DFT results

Crystal & System & Theory & Remark & Thermodynamically stable charge state with E$_{F}$ at the valence band maximum of amorphous InGaZn$_{4}$O$_{7}$ [e] & Defect charge state with the Fermi level at the conduction band edge of amorphous InGaZn$_{4}$O$_{7}$ [e] \\
\hline
V_O–N complex near the a-Al$_{2}$O$_{3}$/a-InGaZn$_{4}$O$_{7}$ interface & z = 2.2 Å into amorphous InGaZn$_{4}$O$_{7}$, with z = 0 at interface 1 & DFT (r2SCAN) & one site in one model; shallow levels aren't counted; includes a wider rearrangement of the stack & 3 & -1 \\
O_i point defect near the interface of a-HfO$_{2}$ on a-InGaZn$_{4}$O$_{7}$ & 0.5 Å into the amorphous InGaZn4O7 from interface 1, bonded to 1 Ga + 1 Hf + 1 O at charge 0, bonded to 1 Ga + 1 Hf + 2 Zn at charge -2 & TASK & one site in one model; shallow levels aren't counted & 0.00 & -2 \\